First-principles data

* orthorhombic O$_3$VZn (Cmcm): DFT (LDA) (remark: doubtful: it includes the strain energy of another functional's geometry) ΔH$_f$ -2.22 eV/atom
* orthorhombic K$_2$Li$_4$PSb (Pmm2): PBEsol+D4 (remark: without LO-TO splitting) top zone-centre optical mode 455 cm-1
* monoclinic PtSe$_3$TaTe (Cm), -1.2% equibiaxial strain in (100): r2SCAN+D3(BJ) mean atomic volume 23.3 Å³/atom
* Mg2SeTe (P3m1): DFT (LDA) mean atomic volume 28.6 Å³/atom
* monoclinic N$_2$TiY (C2/m): DFT-HSE06 electronic DOS in a window of about ±0.4 eV centered on the Fermi energy 0.256 states/eV per atom
* VCrB4 (Pmmm): MACE-MPA-0 (machine-learned potential) mean atomic volume 7.6 Å³/atom
* monoclinic AgPt$_5$ (C2/m): PET-OMat-S (machine-learned potential) (remark: without LO-TO splitting) top zone-centre optical mode 192 cm-1
* In5GaAs2Sb4 (C2): HISS electron effective mass m* 0.04 m_e
* In2Ga2AsP3 (Pmm2): DFT-PBEsol lowest zone-center optical phonon frequency (negative if imaginary) 54.79 cm-1, average κ$_L$ at 300 K 25.71 W m-1 K-1, orientation-averaged phonon thermal conductivity at 300 K for isotopically pure material 26.08 W m-1 K-1
* rhombohedral InMg$_3$Pd$_3$ (R-3m): DFT-r2SCAN electronic DOS in a window of about ±0.2 eV centered on the Fermi energy 0.351 states/eV per atom
* LiLuRuH6 (F-43m): HSEsol+SOC calculated lowest direct bandgap 4.029 eV
* tetragonal CuMoNb (P4/nmm): DFT-PBEsol electronic DOS in a window of about ±0.2 eV centered on the Fermi energy 0.820 states/eV per atom, Hill shear modulus 60.72 GPa, VRH-averaged elastic modulus E 166.3 GPa, elastic stiffness c11 270.5 GPa, elastic stiffness c12 195.0 GPa, elastic stiffness c13 167.8 GPa
* HfNbO4 (I-4m2, tetragonal), at 12 GPa: WC electronic DOS in a window of about ±0.2 eV centered on the Fermi energy 0.682 states/eV per atom
* trigonal Al$_3$N$_4$Sc (P3m1): DFT-HSE06 calculated band gap E$_g$ 4.33 eV
* monoclinic Ag$_2$LiNbS$_2$Se$_2$ (P2): DFT-PBEsol (remark: doubtful) reciprocal of the direction-averaged inverse hole effective mass 0.756 m_e
* ZrPtCuAl (F-43m): DFT-PBEsol elastic stiffness c44 37.45 GPa, direction-averaged ω$_p$ 2.857 eV, direction-averaged resistivity scaling figure of merit (ρ$_{0λ}$) 23.32 10⁻¹⁶ Ω m², Poisson's ratio (Hill) 0.422, polycrystalline longitudinal sound velocity 4.540 km/s, transverse sound velocity v$_t$ of the polycrystalline aggregate 1.671 km/s
* hexagonal N$_3$NbVZr (P6$_3$22): HISS electronic DOS in a window of about ±0.4 eV centered on the Fermi energy 0.281 states/eV per atom, degree of spin polarisation around E$_F$ -37.15 %, max. atomic spin moment m$_s$ 1.783 μB
* WPt5 (P-62m): DFT-PBEsol mean atomic volume 15.0 Å³/atom
* rhombohedral BiLi$_2$O$_6$Ta (R3), +1% equibiaxial strain in (0001): DFT-r2SCAN (remark: without LO-TO splitting) top zone-centre optical mode 786 cm-1
* cubic MoRhTaV (F-43m): DFT-PBEsol θ$_D$ from elastic constants 384.6 K
* Co2NiAl3 (P4/mmm), on the lattice of Co2PtAl3: DFT-HSE06 lowest zone-center optical phonon frequency (negative if imaginary) 118.3 cm-1
* tetragonal AgInTiZr (P4mm): DFT-PBEsol product of resistivity and electron mean free path in the ab plane 10.03 10⁻¹⁶ Ω m², ρλ along the c-axis 24.66 10⁻¹⁶ Ω m²
* HfCo2Cu (P4/mmm): DFT-r2SCAN net spin moment 0.21 μB/atom
* In2TaNbO8 (P2): r2SCAN+D3(BJ) static dielectric constant ε$_0$ 18.1